- Si3Ge3N8 (P-6): DFT (PBEsol) electron effective mass m* 0.36 m_e
- KBr (Pm-3m): DFT (PBEsol) computed band-gap energy 3.99 eV [measured: KBr (Fm-3m): band gap = 7.6 eV]
- SnGeSSe, ultrathin sheet: DFT-LDA (remark: doubtful) CBM depth below vacuum 3.99 eV
- Fe3CoPt3Ni5 (Pmm2), +3% biaxial strain in the (001) plane, other dimensions held: DFT (PBEsol) average nearest-neighbour interatomic distance 2.599 angstrom, minimum first-shell distance around Fe 2.599 angstrom, longest Fe bond length in the first coordination shell 2.631 angstrom